First-principles data

DFT-PBEsol gives Ag2BeSiO4 in Pc, no. 7 an electron band mass of 0.43 m0.

DFT-PBEsol gives caustic soda in Pbcm, no. 57 (ε_biax = +0.75% in the (010) plane) an electron band mass of 0.43 m0.